Q: What does HSE06 give for Hf2NbIn [P4/mmm, No. 123] (remark: doubtful: it includes the strain energy of another functional's geometry)?
A: The formation energy is -0.16 eV per atom.

Q: What does PBEsol+D3(BJ) give for AlP [P42/mnm]?
A: The volume is 21.0 Å³ per atom.

Task: estimate the rVV10 result for SrPbMg2O2S2 [P3m1].
Answer: shear modulus (Hill average) 27.68 GPa, Young's modulus (Hill average) 72.62 GPa, elastic constant C11 101.2 GPa, elastic constant C12 47.14 GPa and elastic constant C13 47.35 GPa

Q: What does MACE-MPA-0 (machine-learned potential) give for Mg2BC2 [I4/mmm, No. 139]?
A: The highest zone-centre vibration of the computed cell is 1366 cm⁻¹.